{"compound": "Bi2Sn2O7", "space_group": "Cc, No. 9", "method": "r2SCAN meta-GGA", "remark": "no self-trapped carrier was found", "electron self-trapping energy [eV]": 0.00}
{"compound": "Ra2ZrS4", "space_group": "I4/mmm, No. 139", "method": "r2SCAN meta-GGA", "remark": "no self-trapped carrier was found", "electron self-trapping energy [eV]": 0.00, "self-trapping energy of an electron on a metal or metalloid [eV]": 0.00}
{"compound": "AlTaO4", "space_group": "C2/m", "method": "r2SCAN meta-GGA", "electron self-trapping energy [eV]": 0.38, "depth of the self-trapped electron's level [eV]": 1.31, "self-trapping energy of an electron on a metal or metalloid [eV]": 0.38}
{"compound": "V2MoO8", "space_group": "Cmm2, No. 35", "method": "r²SCAN+rVV10", "remark": "no self-trapped carrier was found", "electron self-trapping energy [eV]": 0.00}
{"compound": "kyawthuite (BiSbO4)", "space_group": "C2/c", "method": "r2SCAN meta-GGA", "remark": "no self-trapped carrier was found", "electron self-trapping energy [eV]": 0.00, "self-trapping energy of an electron on a metal or metalloid [eV]": 0.00}
{"compound": "γ-Y2Si2O7", "method": "r2SCAN meta-GGA", "electron self-trapping energy [eV]": 0.07, "depth of the self-trapped electron's level [eV]": 1.37}
{"compound": "TaNbO2N2", "space_group": "C2/m, No. 12", "method": "r2SCAN meta-GGA", "remark": "no self-trapped carrier was found", "electron self-trapping energy [eV]": 0.00, "self-trapping energy of an electron on a metal or metalloid [eV]": 0.00}
{"compound": "double perovskite Ba2MgWO6", "method": "r2SCAN meta-GGA", "electron self-trapping energy [eV]": 0.35, "depth of the self-trapped electron's level [eV]": 1.25}
{"compound": "BiInO4", "space_group": "P2/c, No. 13", "method": "r2SCAN meta-GGA", "remark": "no self-trapped carrier was found", "electron self-trapping energy [eV]": 0.00}
{"compound": "Y2HfO5", "space_group": "Cmcm", "method": "r2SCAN meta-GGA", "remark": "no self-trapped carrier was found", "electron self-trapping energy [eV]": 0.00, "self-trapping energy of an electron on a metal or metalloid [eV]": 0.00}
{"compound": "GeTe2", "space_group": "I-42d, No. 122", "method": "r²SCAN+rVV10", "remark": "no self-trapped carrier was found", "electron self-trapping energy [eV]": 0.00, "self-trapping energy of an electron on a metal or metalloid [eV]": 0.00}
{"compound": "Sr2SnO4", "space_group": "P42/ncm, No. 138", "method": "r2SCAN meta-GGA", "remark": "no self-trapped carrier was found", "electron self-trapping energy [eV]": 0.00, "self-trapping energy of an electron on a metal or metalloid [eV]": 0.00}
{"compound": "Lu3TaO7", "space_group": "C2221, No. 20", "method": "r2SCAN meta-GGA", "electron self-trapping energy [eV]": 1.01, "depth of the self-trapped electron's level [eV]": 2.40}
{"compound": "n = 2 Ruddlesden–Popper Sr3Ti2O7", "method": "r2SCAN meta-GGA", "remark": "no self-trapped carrier was found", "electron self-trapping energy [eV]": 0.00, "self-trapping energy of an electron on a metal or metalloid [eV]": 0.00}
{"compound": "PbIn2O5", "space_group": "Pnma, No. 62", "method": "r2SCAN meta-GGA", "remark": "no self-trapped carrier was found", "electron self-trapping energy [eV]": 0.00}
{"compound": "fergusonite LuTaO4", "space_group": "C2/c, No. 15", "method": "r2SCAN meta-GGA", "electron self-trapping energy [eV]": 0.64, "depth of the self-trapped electron's level [eV]": 1.61}